Simulation summary

Task: estimate the PET-OMAD-S (machine-learned potential) result for Ga2AlSb3 (I-4m2).
Answer: incompressibility 48 GPa

Q: What does SCAN give for Pd2Si (P-62m)?
A: The calculated bandgap is 0.00 eV.
Experimentally, Pd2Si (P-62m) has a band gap of 0 eV (a metal, no gap).

Q: What does GW (G0W0@PBEsol) give for AlSc2N3 (P-3m1, trigonal)?
A: The calculated smallest valence-to-conduction band gap at the same k-point is 2.975 eV.

Q: What does PBE give for antifluorite K2Te (+1% biaxial strain in the (001) plane)?
A: The total energy per atom referenced to zero strain is 0.727 meV atom⁻¹ and the average of the two in-plane principal stresses (tension taken as positive) is 0.245 GPa.

Q: What does PET-OMAD-S (machine-learned potential) give for Ca3PbTe4 (Pm-3m)?
A: The G_Hill is 23.17 GPa, the aggregate Young's modulus Y (VRH) is 58.24 GPa, the ω_max(Γ) of the simulation cell is 160.5 cm^-1, the alloy formation enthalpy from the Fm-3m parent compounds CaTe and PbTe is 8.587 meV atom⁻¹, the Hill-averaged Poisson ratio is 0.257 and the longitudinal wave speed cL in a polycrystal is 3.601 km/s.

Task: estimate the PBEsol+D3 result for delafossite CuAlO2 (R-3m).
Answer: calculated smallest valence-to-conduction band gap at the same k-point 2.615 eV

Q: What does LDA give for B2 GaRu?
A: The electronic density of states near the Fermi level (within about 0.2 eV) is 0.845 states/eV per atom and the average band velocity magnitude at EF is 5.038 10⁵ m/s.

Task: estimate the GW (G0W0@PBE) result for Mg2Si (Fm-3m) (-0.8% biaxial strain in the (001) plane).
Answer: calculated bandgap 0.50 eV
As measured, unstrained Mg2Si (antifluorite, Fm-3m) has a band gap of 0.77 eV (0 K).